DFT results

Crystal; Space group; System; Theory; Result
hexagonal ruthenium; No. 194; Sn_Ru at an edge ⟨a⟩ dislocation with a prismatic glide plane, Burgers vector 1/3⟨11-20⟩, line along [0001], glide plane (1-100), one defect per 8.5 Å of line; PBEsol; "distance between Sn and its closest neighboring atom in the bulk 2.7 angstrom; Löwdin charge of Sn in the bulk -0.26 e"
SiC; P63mc; Sn on Si's site at the C core of the basal 30° Shockley partial, 4H polytype, Burgers vector 1/3⟨1-100⟩, line along ⟨11-20⟩, glide plane (0001), core structure: glide set, with its core atoms paired along the line, one defect per 12.3 Å of line; r2SCAN; "nearest-neighbor distance of Sn at the dislocation core, charge state 0 2.12 angstrom; Löwdin atomic charge of Sn at the dislocation core (defect charge state 0) 1.04 e; distance from the dislocation core center to the most stable site, q = 0 1.5 angstrom; ΔV/V (Voronoi) of its most favorable site in the clean core (q = 0) 11.6 %"
Mo; Im-3m; Sn on Mo's site at the 1/2⟨111⟩ edge dislocation, Burgers vector 1/2⟨111⟩, line along ⟨112⟩, glide plane (110), one defect per 7.7 Å of line; PBEsol; "nearest-neighbor distance of Sn at the dislocation core 2.76 angstrom; Löwdin atomic charge of Sn at the dislocation core -0.39 e; core-centre distance of the minimum-energy site 1.8 angstrom; excess Voronoi volume of its most stable site in the clean dislocation core 15.5 %"
cubic silicon; No. 227; Sn dopant on the Si lattice site at the Shockley partial with 30° between its line and Burgers vector, Burgers vector 1/6⟨112⟩, line along ⟨110⟩, glide plane (111), core structure: glide set, with its core atoms paired along the line, one defect per 15.4 Å of line; r2SCAN; "nearest-neighbour distance of Sn in the bulk, charge state 0 2.53 angstrom; Löwdin atomic charge on Sn in the bulk (q = 0) 0.17 e; relaxation volume in the bulk, charge state 0 11.8 Å^3"